Simulation summary

r²SCAN+rVV10//rev-vdW-DF2 predicts that the reaction Al(Me-amd)(CH3)* → Al(Me-amd)* + CH3* on Al-terminated RuAl(100) (Me-amd: N,N'-dimethylacetamidinate) (remark: this method puts whole depositions too far uphill) has a reaction energy (each species adsorbed separately) of 0.57 eV.